Calculated properties

## rhombohedral MgHfO₃ [R3c, rhombohedral]
r2SCANh results
calculated bandgap: 6.78 eV

## cubic ZrCu₂Cd [Fm3̄m, cubic], on the lattice of ZrCu2Ga
r²SCAN results
calculated bandgap: 0.00 eV

## B19 WIr [Pmma, orthorhombic], -0.75% biaxial strain in the (010) plane
HSE06 results
calculated bandgap: 0.00 eV

## tetragonal HfZrZnGa [I4̄m2, tetragonal]
MS-B86bl results
calculated bandgap: 0.00 eV